First-principles data

I6 Sr2 Zn1 (C2/m) by HSE06 → calculated minimum vertical band gap 3.057 eV, hole eff. mass (directional harmonic avg.) 1.246 m₀